DFT results

According to r2SCAN+rVV10, Si<sub>8</sub>B<sub>2</sub>As<sub>4</sub>O<sub>25</sub> in R3, #146 has a density ρ of 2.79 g cm⁻³, an energy relative to competing phases of 53 meV atom⁻¹ and a cohesion energy of 5.94 eV per atom.